DFT (r2SCAN) run on La₃IrAu [Cmcm], Ir-193 Moessbauer spectrometry finished: Ir Mössbauer ΔEQ = 1.18 mm/s, Vzz(Ir) = 6.74 ×10²¹ V/m², Ir-site field-gradient asymmetry parameter = 0.92
r2SCAN+U+rVV10 shifted to the HSE06 gap run on MnGeO₂Br [P2₁/m] finished: α at 589 nm (direct transitions only) = 25 per μm
DFT (r2SCAN) run on Na2PaIrO6 [C2/m] finished: Ir quadrupolar coupling magnitude = 257 MHz, highest-frequency Ir NQR line = 147 MHz
r2SCAN+rVV10 run on BaAuN [C2/m] finished: Au quadrupolar coupling magnitude = 246 MHz, highest-frequency Au NQR line = 124 MHz
DFT (r2SCAN) run on NbFeSi [Pnma] finished: Néel point = 549 K, mean-field estimate of the ordering temperature = 974 K, Curie–Weiss temperature = 554 K, magnon band width = 407 meV, highest magnon speed = 35 km/s, lowest magnon velocity = 18 km/s
r2SCAN+SOC run on Pd₉PtAg₂ [P4/mmm] finished: MCA constant = -1.51 MJ/m³, E_MAE = -0.22 meV per magnetic atom
DFT (r2SCAN) run on Pd₄Ag₃Au [I4/mmm] finished: Au quadrupolar coupling magnitude = 65.4 MHz, highest-frequency Au NQR line = 32.7 MHz
r2SCAN+rVV10 with HSE06 band edges run on pyrite-type PtAs₂(100) on a cubic BaZrO₃(100) substrate finished: VBM of PtAs₂ relative to BaZrO₃ = 2.74 eV, CBM of PtAs₂ relative to BaZrO₃ = -1.29 eV
DFT (r2SCAN) run on Nb₁₂PtZn₃ [Pmmm] finished: Vzz(Pt) = 2.40 ×10²¹ V/m², Pt-site field-gradient asymmetry parameter = 0.66
r2SCAN+rVV10 and r2SCAN run on K₂PrI₅ [Pnma] finished: polaron-renormalised hole mass = 3.7 m_0
r2SCAN+SOC run on Cr₂S₂ICl [Pmm2] finished: orbital contribution to the I magnetic moment with spins oriented along the a axis = 0.010 μ_B, I orbital moment for magnetization along the c axis = 0.008 μ_B
r2SCAN+SOC run on VCoRuAl [F4̄3m] finished: Ru orbital moment for magnetization along the c axis = 0.003 μ_B, orbital contribution to the Co magnetic moment with spins oriented along the a axis = 0.040 μ_B